DFT results

When Mg1 Nd1 O1 P1 (space group R3̄m) is calculated with HLE16, the maximum spin magnetic moment on a single atom is 3.360 Bohr magnetons.

When Fe1 O6 Ru1 Sr1 (space group P3̄1c) (-1.5% isotropic strain within the (0001) plane) is calculated with mBEEF, the maximum spin magnetic moment on a single atom is 2.422 Bohr magnetons.

When H4FeO2Br2 (space group C2/m) (spins parallel) is calculated with LDA, the maximum spin magnetic moment on a single atom is 3.496 Bohr magnetons.

We ran HSE on Cd2NiO3 (space group P-3m1) (spins parallel) and found that its maximum spin magnetic moment on a single atom is 1.706 Bohr magnetons.

When Cu2MnSiS3Se (space group Cm) (at 7.5 GPa) is calculated with WC, the maximum spin magnetic moment on a single atom is 4.021 Bohr magnetons.

When Al1 Cr1 F6 (space group P4/mmm) (ordered P4/mmm structure with 33% unlike-atom pairs) is calculated with r²SCAN, the maximum spin magnetic moment on a single atom is 2.499 Bohr magnetons and the relative energy vs. Fm3̄m ordering is 22.22 meV per atom.

When Br5 Ca1 Ti1 (space group C2/c) is calculated with HSE, the maximum spin magnetic moment on a single atom is 0.912 Bohr magnetons.

When Ag1 Gd1 O1 S1 (space group P4/nmm) (using the GdAgOSe cell parameters) is calculated with DD-r²SCANH, the maximum spin magnetic moment on a single atom is 6.946 Bohr magnetons.

We ran r²SCAN on F6 Fe1 Ga1 Rb1 (space group P312) (+3.6% shear, axes [0001] and [11̄00]) and found that its maximum spin magnetic moment on a single atom is 3.591 Bohr magnetons and its tangential stress is 0.482 GPa.

We ran HSE on Br6 Rb2 U1 (space group Fm3̄m) (+4.5% isotropic strain within the (001) plane) and found that its maximum spin magnetic moment on a single atom is 1.931 Bohr magnetons.

When KFeTa2O6 (space group Fm-3m) is calculated with GGA-PBEsol (remark: not the ground state), the maximum spin magnetic moment on a single atom is 3.276 Bohr magnetons, the isotropic Poisson ratio (VRH) is 0.302, the longitudinal sound velocity vl (polycrystalline) is 6.801 km s⁻¹, the isotropic aggregate VS is 3.619 km s⁻¹ and the Debye temperature derived from elastic moduli is 519.6 K.

We ran GGA-PBEsol on Co1 Ge1 Rh1 Ti1 (space group R3m) (+1.6% isotropic strain within the (0001) plane) and found that its maximum spin magnetic moment on a single atom is 1.179 Bohr magnetons, its E(ε) − E(0) is 7.018 meV per atom and its mean in-plane normal stress in the tension-positive convention is 5.449 GPa.

We ran r²SCAN on Cr1 Ga1 Ir1 Ru1 (space group R3m) (+1% uniaxial deformation along [11̄00]) (remark: doubtful: the result may have an error that comes from the set-up or the analysis) and found that its maximum spin magnetic moment on a single atom is 2.422 Bohr magnetons.

We ran HSE on Cs4IrS4 (space group C2/m) (-1.5% uniaxial strain along [100]) (remark: not the ground state) and found that its maximum spin magnetic moment on a single atom is 1.465 Bohr magnetons, its E(ε) − E(0) is 0.433 meV per atom and its axial stress under uniaxial loading (tensile positive) is -0.256 GPa.

We ran GGA-PBEsol on VSn2O6 (space group P42/mnm) (on the lattice of MoSn2O6) and found that its maximum spin magnetic moment on a single atom is 0.964 Bohr magnetons and its median optical transition energy is 4.210 eV.

When O4 Ta1 V1 (space group Pmn2₁) is calculated with SCAN, the maximum spin magnetic moment on a single atom is 1.915 Bohr magnetons.